Within optB88-vdW//r2SCAN+rVV10, tricarbonyl(trimethylenemethane)ruthenium adsorbed on a full inhibitor layer of trimethoxy(phenyl)silane (bound by SiPh(OMe)3 + H* → SiC8H11O2* + CH4O; 2.1 per nm²) on a-SiO2 with a surface OH coverage of 4.1 per nm² (cell footprint 1.45 nm²) (remark: not checked against measurements; one patch of a glass that a learned potential made; the slab has a lower form) is found to have a ΔE_ads for the molecularly adsorbed state (negative = stable) of -0.84 eV.
Within r2SCAN+rVV10, methoxo(methyl)bis(methylcyclopentadienyl)hafnium adsorbed on a full inhibitor layer of aniline (bound by aniline → C6H6N* + ½ H2; 1.9 per nm²) on bare Ru(0001) (1.57 nm² cell) (remark: not checked against measurements) is found to have a ΔE_ads for the molecularly adsorbed state (negative = stable) of -1.11 eV.